When the point defect $\mathrm{W_{Ti}}$ (14-fold site) in Ti$_2$Ni$_2$Cu$_2$InAl (P$\bar{4}$m2) (1 in 8) is calculated with r2SCAN+SOC (remark: doubtful: it includes the strain energy of another functional's geometry), the substitution energy is 2.04 eV.